Simulation summary

Calculations on Ca on Al's site next to a vacancy of Al in α-Al2O3 (R-3c) (charge -3, spin 1/2, about C1 symmetry, nucleus: O with 4 Al at 1.87 to 2.05 Å, 2.74 Å from the atom with the most spin) with HSE06 yield a PAW-sphere p spin population of the atom of 0.027 electrons.
With HSE06, we obtain for a hafnium substitutional on aluminum adjacent to a native nitrogen interstitial in wurtzite AlN (charge +1, spin 1/2, about C1 symmetry, nucleus: N with 1 N at 1.34 Å, 1 Al at 1.80 Å and 1 Hf at 2.05 Å, part of the defect and with the most spin) a PAW-sphere p spin population of the atom of 0.373 electrons.
With HSE06, we obtain for Y on Zr's site next to interstitial H in ZrSiO4 (I41/amd) (charge -1, spin 1/2, about C1 symmetry, nucleus: O with 1 H at 0.98 Å, 1 Si at 1.68 Å, 1 Zr at 2.33 Å and 1 Y at 2.50 Å, 2.33 Å from the atom with the most spin) (remark: this charge is never the stable one) a PAW-sphere p spin population of the atom of -0.001 electrons.
With HSE06, we obtain for a silver substitutional on germanium in tetragonal GeO2 (charge 0, spin 1/2, about D2h symmetry, nucleus: O with 2 Ge at 1.86 to 1.90 Å and 1 Ag at 1.97 Å, 1.97 Å from the atom with the most spin, mean of 4 alike) a PAW-sphere p spin population of the atom of 0.033 electrons.
With HSE06, we obtain for a mercury substitutional on gallium in beta-Ga2O3 (C2/m, no. 12) (charge +1, spin 1, on the Ga site with 6 O at a mean 2.00 Å, about Cs symmetry, nucleus: O with 3 Ga at 1.89 to 2.08 Å and 1 Hg at 2.20 Å, 2.2 Å from the atom with the most spin, mean of 2 alike) a PAW-sphere p spin population of the atom of 0.172 electrons.
Calculations on a zirconium substitutional on lanthanum adjacent to a native oxygen interstitial in A-type La2O3 (charge +2, spin 1/2, about C1 symmetry, nucleus: O with 4 La at 2.36 to 2.45 Å, 3.78 Å from the atom with the most spin) with HSE06 yield a PAW-sphere p spin population of the atom of 0.019 electrons.
Calculations on an aluminum substitutional on indium adjacent to a nitrogen substitutional on oxygen in c-In2O3 (charge 0, spin 1/2, on the In site with 6 O at a mean 2.18 Å, about C1 symmetry, nucleus: O with 4 In at 2.16 to 2.24 Å, 2.97 Å from the atom with the most spin) with HSE06 yield a PAW-sphere p spin population of the atom of 0.021 electrons.